Calculated properties

tetragonal rubidium calcium arsenide (RbCaAs) (space group P4/nmm) by r²SCAN+rVV10 -> magnetization M 0.00 μ_B/atom